DFT results

compound; case; method; remark; result
gaseous Al(CH3CH(CH2)CH3)2Br; 10 Pa in 100 Pa of N2; unimolecular rate theory on PBE0-D3(BJ); the same calculation in ωB97M-V missed its lab check on main-group rates; "log10 of the total rate of unimolecular breakdown in one step, in s⁻¹, at 100 °C -2.2; log10 of the total rate of unimolecular breakdown in one step, in s⁻¹, at 200 °C 1.0; log10 of the total rate of unimolecular breakdown in one step, in s⁻¹, at 300 °C 3.1; log10 of the total rate of unimolecular breakdown in one step, in s⁻¹, at 400 °C 4.6; decomposition temperature at a total one-step unimolecular rate of 0.01 s⁻¹ 105 °C"
gaseous CHF3; 10 Pa in 100 Pa of N2; unimolecular rate theory on ωB97M(2)//PBE0-D3(BJ); the same calculation in ωB97M-V missed its lab check on main-group rates; "log10 of the total rate of unimolecular breakdown in one step, in s⁻¹, at 100 °C -28.7; log10 of the total rate of unimolecular breakdown in one step, in s⁻¹, at 200 °C -19.9; log10 of the total rate of unimolecular breakdown in one step, in s⁻¹, at 300 °C -14.2; log10 of the total rate of unimolecular breakdown in one step, in s⁻¹, at 400 °C -10.3"
gaseous AlH3; 10 Pa in 100 Pa of N2; unimolecular rate theory on r2SCAN-D4//PBE0-D3(BJ); the same calculation in ωB97M-V missed its lab check on main-group rates; "log10 of the total rate of unimolecular breakdown in one step, in s⁻¹, at 100 °C -23.6; log10 of the total rate of unimolecular breakdown in one step, in s⁻¹, at 200 °C -16.3; log10 of the total rate of unimolecular breakdown in one step, in s⁻¹, at 300 °C -11.6; log10 of the total rate of unimolecular breakdown in one step, in s⁻¹, at 400 °C -8.4; decomposition temperature at a total one-step unimolecular rate of 0.01 s⁻¹ 755 °C"
gaseous SiCl3OC(CH3)(CHC(CH3)(O)); 10 Pa in 100 Pa of N2; unimolecular rate theory on PBE0-D3(BJ); "the same calculation in ωB97M-V missed its lab check on main-group rates; faster routes may be missing"; "log10 of the total rate of unimolecular breakdown in one step, in s⁻¹, at 100 °C -28.9; log10 of the total rate of unimolecular breakdown in one step, in s⁻¹, at 200 °C -19.5; log10 of the total rate of unimolecular breakdown in one step, in s⁻¹, at 300 °C -13.2; log10 of the total rate of unimolecular breakdown in one step, in s⁻¹, at 400 °C -8.5; decomposition temperature at a total one-step unimolecular rate of 0.01 s⁻¹ 600 °C"
gaseous SiH3OCH(CH3)2; 10 Pa in 100 Pa of N2; unimolecular rate theory on PBE0-D3(BJ); the same calculation in ωB97M-V missed its lab check on main-group rates; "log10 of the total rate of unimolecular breakdown in one step, in s⁻¹, at 100 °C -20.6; log10 of the total rate of unimolecular breakdown in one step, in s⁻¹, at 200 °C -13.4; log10 of the total rate of unimolecular breakdown in one step, in s⁻¹, at 300 °C -8.7; log10 of the total rate of unimolecular breakdown in one step, in s⁻¹, at 400 °C -5.3; decomposition temperature at a total one-step unimolecular rate of 0.01 s⁻¹ 535 °C"
gaseous Al(CH3CH(CH3)O)(C2H5)2; 10 Pa in 100 Pa of N2; unimolecular rate theory on ωB97M(2)//PBE0-D3(BJ); the same calculation in ωB97M-V missed its lab check on main-group rates; "log10 of the total rate of unimolecular breakdown in one step, in s⁻¹, at 100 °C -9.7; log10 of the total rate of unimolecular breakdown in one step, in s⁻¹, at 200 °C -4.9; log10 of the total rate of unimolecular breakdown in one step, in s⁻¹, at 300 °C -1.7; log10 of the total rate of unimolecular breakdown in one step, in s⁻¹, at 400 °C 0.6; decomposition temperature at a total one-step unimolecular rate of 0.01 s⁻¹ 290 °C"
gaseous Al(N(CH3)2)(C2H5)2; 10 Pa in 100 Pa of N2; unimolecular rate theory on CCSD(T)//PBE0-D3(BJ); the same calculation in ωB97M-V missed its lab check on main-group rates; "log10 of the total rate of unimolecular breakdown in one step, in s⁻¹, at 100 °C -10.1; log10 of the total rate of unimolecular breakdown in one step, in s⁻¹, at 200 °C -5.2; log10 of the total rate of unimolecular breakdown in one step, in s⁻¹, at 300 °C -1.9; log10 of the total rate of unimolecular breakdown in one step, in s⁻¹, at 400 °C 0.3; decomposition temperature at a total one-step unimolecular rate of 0.01 s⁻¹ 300 °C"
gaseous SiH3Br; 10 Pa in 100 Pa of N2; unimolecular rate theory on r2SCAN-D4//PBE0-D3(BJ); the same calculation in ωB97M-V missed its lab check on main-group rates; "log10 of the total rate of unimolecular breakdown in one step, in s⁻¹, at 100 °C -20.8; log10 of the total rate of unimolecular breakdown in one step, in s⁻¹, at 200 °C -13.8; log10 of the total rate of unimolecular breakdown in one step, in s⁻¹, at 300 °C -9.3; log10 of the total rate of unimolecular breakdown in one step, in s⁻¹, at 400 °C -6.2; decomposition temperature at a total one-step unimolecular rate of 0.01 s⁻¹ 615 °C"
gaseous SiH3N(CH3)2; 10 Pa in 100 Pa of N2; unimolecular rate theory on CCSD(T)//PBE0-D3(BJ); the same calculation in ωB97M-V missed its lab check on main-group rates; "log10 of the total rate of unimolecular breakdown in one step, in s⁻¹, at 100 °C -22.7; log10 of the total rate of unimolecular breakdown in one step, in s⁻¹, at 200 °C -15.0; log10 of the total rate of unimolecular breakdown in one step, in s⁻¹, at 300 °C -10.0; log10 of the total rate of unimolecular breakdown in one step, in s⁻¹, at 400 °C -6.5; decomposition temperature at a total one-step unimolecular rate of 0.01 s⁻¹ 580 °C"
gaseous Al(CH3CH(CH3)O)I2; 10 Pa in 100 Pa of N2; unimolecular rate theory on PBE0-D3(BJ); the same calculation in ωB97M-V missed its lab check on main-group rates; "log10 of the total rate of unimolecular breakdown in one step, in s⁻¹, at 100 °C -6.1; log10 of the total rate of unimolecular breakdown in one step, in s⁻¹, at 200 °C -0.9; log10 of the total rate of unimolecular breakdown in one step, in s⁻¹, at 300 °C 2.0; log10 of the total rate of unimolecular breakdown in one step, in s⁻¹, at 400 °C 3.6; decomposition temperature at a total one-step unimolecular rate of 0.01 s⁻¹ 175 °C"
gaseous Al(acac)(CH3)2; 10 Pa in 100 Pa of N2, acac: acetylacetonate; unimolecular rate theory on ωB97M(2)//PBE0-D3(BJ); the same calculation in ωB97M-V missed its lab check on main-group rates; "log10 of the total rate of unimolecular breakdown in one step, in s⁻¹, at 100 °C -20.0; log10 of the total rate of unimolecular breakdown in one step, in s⁻¹, at 200 °C -13.1; log10 of the total rate of unimolecular breakdown in one step, in s⁻¹, at 300 °C -8.6; log10 of the total rate of unimolecular breakdown in one step, in s⁻¹, at 400 °C -5.4; decomposition temperature at a total one-step unimolecular rate of 0.01 s⁻¹ 545 °C"
gaseous SiH3OH; 10 Pa in 100 Pa of N2; unimolecular rate theory on PBE0-D3(BJ); the same calculation in ωB97M-V missed its lab check on main-group rates; "log10 of the total rate of unimolecular breakdown in one step, in s⁻¹, at 100 °C -22.6; log10 of the total rate of unimolecular breakdown in one step, in s⁻¹, at 200 °C -15.0; log10 of the total rate of unimolecular breakdown in one step, in s⁻¹, at 300 °C -10.1; log10 of the total rate of unimolecular breakdown in one step, in s⁻¹, at 400 °C -6.6; decomposition temperature at a total one-step unimolecular rate of 0.01 s⁻¹ 610 °C"